Computed values

According to r2SCAN, the Mössbauer hyperfine parameters of 99Ru in FeRu₄Ir₄ [I4/mmm, #139] has a ruthenium isomer shift referenced to metallic ruthenium of -0.06 mm/s, a signed quadrupole coupling constant (QCC) of Ru of 0.15 mm/s, a Vzz(Ru) of 1.90 ×10²¹ V/m² and an asymmetry parameter η of the Ru EFG tensor of 0.11. At the r2SCAN level, the Mössbauer hyperfine parameters of 99Ru in TaRuRhAl [F4̄3m, #216] shows a ruthenium isomer shift referenced to metallic ruthenium of -0.22 mm/s and a signed quadrupole coupling constant (QCC) of Ru of 0.00 mm/s.